Simulation summary

dhcp Pd (space group P63/mmc) was studied in AM05, where its average vF equals 2.337 10⁵ m/s and its energy relative to the face-centred cubic (fcc) structure equals 15.03 meV per atom.

CsKScBiTe4 (space group P2/m) was studied in DFT (r2SCAN), where its E_f equals -1.10 eV per atom.

HfZrSe2Te2 (space group P-3m1) ((0001)-plane biaxial strain: +0.5%) was studied in r²SCAN+rVV10, where its DOS near EF (about ±0.2 eV) equals 0.197 states/eV per atom.

Au3Li (space group P4/mmm) was studied in PET-OMAD-S (machine-learned potential), where its lowest zone-center optical phonon frequency (negative if imaginary) equals 45.31 cm^-1.